HSE gives oxygen interstitial near the heterointerface of an amorphous La2O3 film on amorphous SiO2 (4.4 Å into the amorphous La2O3 from interface 1, bonded to 2 La + 1 Si at charge +2, bonded to 2 La + 1 Si at charge -2) (remark: one site in one model; a metastable level; includes a wider rearrangement of the stack; the defect moves or rebonds away from this site; not converged with the cell's size; its depth differs with its charge; this method missed its lab check) a (+2/+1) charge transition level above the VBM of amorphous La2O3 of 1.91 eV, a trap depth below the conduction band of amorphous La2O3, +2/+1 transition of 2.82 eV, a (+2/+1) charge transition level above the VBM of amorphous SiO2 of 3.98 eV, a trap depth below the conduction band of amorphous SiO2, +2/+1 transition of 3.49 eV, a (+1/0) charge transition level above the VBM of amorphous La2O3 of 0.72 eV and a trap depth below the conduction band of amorphous La2O3, +1/0 transition of 4.00 eV.